Crystal, Symmetry, Case, Functional, Remark, Result, experiment
Ba2ScAsO6, Fm-3m, "N-for-O substitution, 1 out of 24", DD-r²SCANH, -, calculated width of the largest electronic gap close to EF 3.071 eV; calculated E_gap (HOMO-LUMO) 0.000 eV; total spin moment ms of the cell 1 Bohr magnetons; maximum local spin moment 0.711 Bohr magnetons, -
chalcopyrite MgSnSb2, -, "Ga-for-Sn substitution, 1 out of 10", HSE06, "doubtful: the k-mesh, or the interpolation on it, may be too coarse", calculated width of the largest electronic gap close to EF 1.003 eV, -
Sb2Se2Te, R-3m, "Al substituting for Sb, 1 in 26", MS-B86bl, -, calculated width of the largest electronic gap close to EF 0.603 eV; calculated E_gap (HOMO-LUMO) 0.603 eV, -
PNF2, Cmc21, -, HSE06+D3(BJ), -, calculated width of the largest electronic gap close to EF 7.554 eV; calculated E_gap (HOMO-LUMO) 7.554 eV, -
HfBr2I2, P-1, -, HSE06+D3(BJ), -, calculated width of the largest electronic gap close to EF 3.306 eV; calculated E_gap (HOMO-LUMO) 3.306 eV, -
Fr2CdSe2, Ibam, "Hg-for-Cd substitution, 1 out of 6", r²SCAN50, -, calculated width of the largest electronic gap close to EF 4.626 eV; calculated E_gap (HOMO-LUMO) 4.626 eV, -
Rb2ZrClBr5, I4mm, "neutral Cl monovacancy, simulation box of 36 atoms", BLYP, -, calculated width of the largest electronic gap close to EF 2.606 eV; calculated E_gap (HOMO-LUMO) 0.000 eV, -
BaPbF6, R-3m, "neutral F monovacancy, simulation box of 24 atoms", r²SCAN+rVV10, -, calculated width of the largest electronic gap close to EF 2.855 eV; calculated E_gap (HOMO-LUMO) 0.677 eV, -
KNaPb2Br6, R3, "neutral Br-on-Pb antisite (site 2 of 2), 30-atom cell", LDA, -, calculated width of the largest electronic gap close to EF 1.499 eV; calculated E_gap (HOMO-LUMO) 0.000 eV, -
sulvanite-type Cu3TaTe4, -, "Se-for-Te substitution, 1 out of 16", M06-SX, -, calculated width of the largest electronic gap close to EF 1.946 eV; calculated E_gap (HOMO-LUMO) 1.946 eV, -
TlTaF6, R-3, "Pb substituting for Tl, 1 in 4", RS-DDH, -, calculated width of the largest electronic gap close to EF 5.121 eV; total spin moment ms of the cell 1 Bohr magnetons; maximum local spin moment 0.265 Bohr magnetons, -
Mg2IrInO6, R3, "neutral interstitial Ir, simulation box of 40 atoms", HISS, not the ground state; doubtful, calculated width of the largest electronic gap close to EF 1.323 eV, -
CsRbPdSe2, Imm2, "neutral O interstitial defect, simulation box of 35 atoms", PBEsol, -, calculated width of the largest electronic gap close to EF 0.894 eV; calculated E_gap (HOMO-LUMO) 0.894 eV, -
RbICl, P-1, "Ba-for-Rb substitution, 1 out of 10", PBEsol, doubtful, calculated width of the largest electronic gap close to EF 0.889 eV, -
geikielite (MgTiO3), R-3, "Sr substituting for Mg, 1 in 14", PBEsol0, -, calculated width of the largest electronic gap close to EF 6.062 eV; calculated E_gap (HOMO-LUMO) 6.062 eV, undoped MgTiO3 (R-3): band gap = 3.7 eV (298 K)
W2MoS5Te, P3m1, -, rVV10, -, calculated width of the largest electronic gap close to EF 0.283 eV; calculated E_gap (HOMO-LUMO) 0.283 eV, -
CdSnPAs, I212121, -, HSE06, -, calculated width of the largest electronic gap close to EF 0.838 eV; calculated E_gap (HOMO-LUMO) 0.838 eV, -
TiSiC2, P3m1, "B-for-Si substitution, 1 out of 9", r²SCANh, -, calculated width of the largest electronic gap close to EF 1.291 eV; calculated E_gap (HOMO-LUMO) 0.000 eV, -
MgZrIrAl, F-43m, -, DD-r²SCANH, -, calculated width of the largest electronic gap close to EF 1.393 eV; calculated E_gap (HOMO-LUMO) 1.393 eV, -
zinc-blende BN, -, "In-for-B substitution, 1 out of 27", GFN1-xTB (tight binding), -, calculated width of the largest electronic gap close to EF 7.982 eV; calculated E_gap (HOMO-LUMO) 7.982 eV, "undoped BN (cubic, F-43m): band gap = 6.4 eV"
Be2Si2P3As, C2, -, DD-RSH-CAM, -, calculated width of the largest electronic gap close to EF 1.803 eV; calculated E_gap (HOMO-LUMO) 1.803 eV, -
Sc7CoCl12, R-3, "neutral Co antisite on the Cl site (site 1 of 2), simulation box of 40 atoms", HSE06, -, calculated width of the largest electronic gap close to EF 0.446 eV; calculated E_gap (HOMO-LUMO) 0.446 eV; total spin moment ms of the cell 0.000 Bohr magnetons; maximum local spin moment 1.277 Bohr magnetons, -
In5Ga3PAs7, Pmm2, "Zn-for-Ga substitution (next to 3 As and 1 P), 1 out of 6", HSE06, -, calculated width of the largest electronic gap close to EF 0.616 eV; calculated E_gap (HOMO-LUMO) 0.000 eV, -
AgZn2InS4, I-42m, -, GW (G₀W₀@r²SCAN), -, calculated width of the largest electronic gap close to EF 2.002 eV; calculated E_gap (HOMO-LUMO) 2.002 eV, Ag0.5In0.5ZnS2 (alloy): optical gap = 1.95 eV (solid solution of ZnS and AgInS2)
GeS2-II, -, -, DD-RSH-CAM, -, calculated width of the largest electronic gap close to EF 4.130 eV; calculated E_gap (HOMO-LUMO) 4.130 eV, GeS2 (amorphous): optical gap = 3.15 eV
InGaB2As4, P1, -, PBE0-1/3, -, calculated width of the largest electronic gap close to EF 1.940 eV; calculated E_gap (HOMO-LUMO) 1.940 eV, -
Mg2Ge3O8, P63mc, -, BLYP, -, calculated width of the largest electronic gap close to EF 3.021 eV; calculated E_gap (HOMO-LUMO) 3.021 eV, -
Mg3BN3, P4/mmm, "Au-for-Mg substitution (5-fold site), 1 out of 24", DD-r²SCANH, -, calculated width of the largest electronic gap close to EF 1.429 eV; calculated E_gap (HOMO-LUMO) 0.000 eV; maximum local spin moment 0.255 Bohr magnetons, -
Mg2Pb4S5Se, Pmm2, "neutral S monovacancy (site 2 of 5), simulation box of 24 atoms", LC-ωPBE, -, calculated width of the largest electronic gap close to EF 4.322 eV; calculated E_gap (HOMO-LUMO) 4.322 eV, -
Al2MnWO8, Cmmm, -, r2SCAN, -, calculated width of the largest electronic gap close to EF 1.068 eV; calculated E_gap (HOMO-LUMO) 1.068 eV, -
SrLa2SnO6, R-3, "Ba substituting for Sr, 1 in 4", HSE06, -, calculated width of the largest electronic gap close to EF 5.184 eV; calculated E_gap (HOMO-LUMO) 5.184 eV, -
PbSn4Te5, C2/m, -, HSE06, -, calculated width of the largest electronic gap close to EF 0.410 eV; calculated E_gap (HOMO-LUMO) 0.410 eV, -